HSE06 predicts that CrWMo₂Pt₈ in I4/mmm, tetragonal has a density of states N(E) averaged over approximately EF ± 0.4 eV of 0.523 states/eV per atom, a spin polarization near EF of 8.07 % and a largest on-site spin moment of 2.865 μB.

r2SCAN predicts that GeSi in I4/mmm, tetragonal has a density of states N(E) averaged over approximately EF ± 0.4 eV of 0.444 states/eV per atom.